orthorhombic Sn₂Pt₃Rh [Pmc2₁, orthorhombic] by r2SCAN => colour parameter L* 79, CIE 1976 a* coordinate 1, CIELAB b* (+ yellow, − blue) 4, chroma C* 4
tetragonal Mg₅YBa₄ [P4/mmm, tetragonal] by r2SCAN => yttrium site moment 0.09 μB
monoclinic CoMgGe₂O₆ [P2₁/c, monoclinic] by HSE06 => calculated band gap E_g 3.3 eV
CaPt4Si2 [P42/mnm] by r2SCAN => electron occupation of the 5d subshell per platinum atom 9.1, E_F-referenced center of mass of the occupied Pt 5d partial DOS -4.00 eV, electron occupation of the 3p subshell per silicon atom 2.9, E_F-referenced center of mass of the occupied Si 3p partial DOS -4.82 eV
triclinic OsAgOCl₄ [P1̄, triclinic], Os-189 Mossbauer data by r²SCAN+rVV10 => mean isomer shift δ (vs. ¹⁸⁹Ir source) 0.26 mm/s
tetragonal Ga₇PdLa₂ [P4̄m2, tetragonal] by r2SCAN => absorption cross section per unit volume of a small sphere in water from 400 to 700 nm 13 μm²/μm³, absorption cross section per unit volume of a small sphere in water from 700 to 1350 nm 3.8 μm²/μm³
orthorhombic ZnNiSi [Pnma, orthorhombic] by r2SCAN => absorption cross section per unit volume of a small sphere in water from 400 to 700 nm 13 μm²/μm³, absorption cross section per unit volume of a small sphere in water from 700 to 1350 nm 4.9 μm²/μm³
monoclinic Ir₂Ca₂P [C2/c, monoclinic] by r2SCAN => average Bader charge of Ca 1.36 e, average Bader charge of Ir -1.19 e, average Bader charge of P -0.35 e
cubic TlSr [Pm3̄m, cubic] by r2SCAN => Re ε_r at 633 nm wavelength -9.6, Im(ε) at 633 nm 6.0
tetragonal Ti₃S [P4₂/n, tetragonal] by r2SCAN => total magnetic moment per atom 0.0 μB/atom
monoclinic MgNaRbBr₄ [P2₁/m, monoclinic] by r²SCAN+rVV10 => hole effective mass along [010] 0.56 m_0, hole effective mass perpendicular to the bc plane 33 m_0
tetragonal In₂Rh₄NiSc [P4/mmm, tetragonal] by r2SCAN => electron occupation of the 3d subshell per scandium atom 1.8, E_F-referenced center of mass of the occupied Sc 3d partial DOS -2.66 eV, electron occupation of the 3d subshell per nickel atom 8.6, E_F-referenced center of mass of the occupied Ni 3d partial DOS -2.22 eV, electron occupation of the 4d subshell per rhodium atom 8.4, E_F-referenced center of mass of the occupied Rh 4d partial DOS -2.46 eV